First-principles data

crystal & method & remark & Si-Br distance in the transition state (breaking bond) [Å] & magnitude of the transition state's imaginary frequency (rigid slab) [cm-1] & net Bader charge on the adsorbate in the transition state [e] & zero-point correction to the forward barrier [eV] \\
\hline
the reaction SiBr2Cl* → SiBrCl* + Br* on Si-terminated TaSi2(10-12) & rev-vdW-DF2 & - & 3.14 & 54 & -0.65 & -0.01 \\
the reaction SiBr2CH3* → SiBrCH3* + Br* on Si-terminated tetragonal MoSi2(112) & rev-vdW-DF2 & - & 2.63 & 27 & -0.35 & -0.02 \\
SiBrCH3* → SiCH3* + Br* on the Si-terminated C54-TiSi2(111) surface & rev-vdW-DF2 & - & 3.38 & 12 & -0.55 & -0.02 \\
SiH$_3$Br(ads) → SiH$_3$(ads) + Br(ads) on TiSi(210) (Si termination, b < c < a setting) & rev-vdW-DF2 & it probably has a faster way to split & 2.84 & 74 & -0.79 & -0.01 \\
surface decomposition of SiH$_2$Br$_2$* to SiH$_2$Br* + Br* on the Si termination of tetragonal-phase WSi$_2$(112) & rev-vdW-DF2 & - & 2.40 & 93 & -0.10 & -0.03 \\